First-principles data

| Formula | Space group | Theory | Result |
|---|---|---|---|
| La-Sc-Zn compound LaScZn₄ | P6/mmm | DFT (r2SCAN) | number of electrons in occupied 3d states per Zn atom 9.9; DOS-weighted average of E − EF over occupied Zn 3d states -7.19 eV |
| rubidium silver bismuth chloride (Rb₂AgBiCl₆) | I4/m | r2SCAN+rVV10 | m* of holes parallel to the (001) plane 0.43 m0; hole effective mass along [001] 2.3 m0 |
| barium palladium germanide (Ba₂PdGe₆) | P3̄m1 | DFT (r2SCAN) | Ba 5d contribution to N(EF) in states per eV per Ba atom 0.13; Pd 4d contribution to N(EF) in states per eV per Pd atom 0.14; Ge 4s contribution to N(EF) in states per eV per Ge atom 0.034; Ge 4p contribution to N(EF) in states per eV per Ge atom 0.27 |
| rubidium potassium silver oxide (RbK₂AgO) | P4/mmm | hybrid DFT (HSE06) | calculated energy gap 1.16 eV |